DFT results

compound & space group & system & functional & valence band maximum below the vacuum level [eV] \\
\hline
hexagonal InGaO₃ (101̄0) surface & P6₃/mmc, No. 194 & 5.8 Å thick layer & PBE+D3(BJ) & 6.20 \\
Cs2FI & R-3m & (11-20) surface, 9.6 Å film & DFT (PBEsol) & 4.76 \\
polar orthorhombic ZrO₂ (100) surface & - & 5.3 Å thick layer & DFT (LDA) & 7.75 \\
YLuCl₆ & C2, No. 5 & 2D form, 2 ML & PBE+D3(BJ) & 8.22 \\